DFT results

We ran transition-state theory on rev-vdW-DF2//r²SCAN+rVV10 on the reaction O-H* + MoCl5 → O-MoCl4* + HCl at a full inhibitor layer of butylphosphonic acid (bound by BuPO3H2 + OH* → PC4H10O3* + H2O; 5.6 per nm²), less one molecule per cell, on OH-covered Cu$_2$O(100) (5.6 bridging OH per nm²), a model for native Cu oxide (in-plane cell area 1.43 nm², pressure of the gas 10 Pa) (remark: not checked against measurements; a higher saddle may lie on the way; a surface atom is drawn up, over an unknown barrier; an unconfirmed saddle; the reference layer relaxed to a lower form; with estimated vibrations) and found that its log10 of the reaction probability per collision (400 °C) is -9.4.